Calculated properties

Crystal & Symmetry & Theory & Sommerfeld coefficient γ (r2SCAN, SOC-corrected where applicable) [mJ/(mol K²)] & Anisotropic Eliashberg T$_c$ (r2SCAN, with any spin-orbit correction) [K] & λ$_e$-ph & T$_c$ (isotropic Migdal–Eliashberg) [K] & Defect-free London length λ$_L$ calculated with r2SCAN, including the spin-orbit correction if any [nm] & Clean-limit coherence length (r2SCAN, with any SOC correction) [nm] \\
\hline
NiSn3 & P63/m & Eliashberg theory (on r2SCAN's linear response, with PBEsol's spin-orbit correction) & 5.31 & 1.2 & 0.56 & 1.1 & 44 & 674 \\